Calculated properties

Ba2O6PbSn (I4/m), (100) surface plane, 11.8 Å thick film by PBE0@PBE → E_vac − E_CBM 5.46 eV
NbO5Ta (Pmn2_1), (100) surface plane, 9.5 Å thick film by HSE06@PBE → E_vac − E_CBM 3.21 eV
N2OSiTi (Cc), (010) surface plane, 11.6 Å thick film by PW91 → E_vac − E_CBM 3.23 eV
Pb5S4Te (I4/m), (110) surface, 20.1 Å film by PBEsol → E_vac − E_CBM 3.73 eV
AsCd2Cl (P3m1), (11-20) surface plane, 4.4 Å thick film by PBEsol → E_vac − E_CBM 3.83 eV
ordered GaP0.5As0.5 (P3m1), (11-20) surface plane, 3.9 Å thick film by PBEsol → E_vac − E_CBM 3.84 eV
ordered Sn0.25Si0.75 (Pmma), (100) surface plane, 7.9 Å film with H-terminated surfaces by r2SCAN → E_vac − E_CBM 3.65 eV
BAs (P3m1), sheet, 4 layers by PW91 (remark: doubtful) → E_vac − E_CBM 4.30 eV
Cl2Zn (I-42d), (110) surface plane, 5.8 Å thick film by PBEsol → E_vac − E_CBM 3.00 eV
AsKMg (P4/nmm), (100) surface plane, 11.4 Å thick film by HSE06@PBE → E_vac − E_CBM 2.63 eV
CdMoO6Sn (P312), (11-20) surface plane, 8.0 Å thick film by revTPSS → E_vac − E_CBM 5.54 eV
monoclinic As2Se3 (P2_1/c), nanosheet, number of layers: 2 by PBE+D3 → E_vac − E_CBM 3.46 eV
CaZrO3 (P3m1), (11-20) surface, 5.3 Å film by PBE → E_vac − E_CBM 1.15 eV
HfZrS2Se2 (Cm), sheet, 2 layers by optB88-vdW (remark: doubtful) → E_vac − E_CBM 5.32 eV
HgTe, (110)-cut slab, ca. 14 Å thick, outermost tellurium exchanged for selenium by HSE06@PBE → E_vac − E_CBM 5.01 eV
CdMg2O4Zn (P4mm), (110) surface plane, 4.4 Å thick film by PBE → E_vac − E_CBM 3.25 eV